Calculations on a CuInP2S6-type CuScP2Se6 monolayer (undisplaced configuration, polar-phase lattice constants) with DFT-LDA (remark: not checked against measurements; it has no polar well) yield a relative energy (polar phase taken as zero) of 0.0 meV per 10-atom cell.

With DFT (PBEsol), we obtain for a CuInP2S6-type CuInP2Se6 monolayer (biaxially strained by -4%, polar distortion removed, polar-phase cell retained) (remark: not checked against measurements; it has no polar well) a relative energy (polar phase taken as zero) of -0.01 meV per 10-atom cell.

Calculations on a CuInP2S6-type CuBiP2S6 monolayer (in a form with the mobile ion in the middle plane, moved towards the phosphorus, on the polar form's lattice) with DFT (PBEsol) (remark: not checked against measurements) yield a relative energy (polar phase taken as zero) of 193.36 meV per 10-atom cell.

Calculations on a CuInP2S6-type CuGaP2Se6 monolayer (undisplaced configuration, polar-phase lattice constants) with r2SCAN+rVV10 (remark: not checked against measurements) yield a relative energy (polar phase taken as zero) of 89.49 meV per 10-atom cell.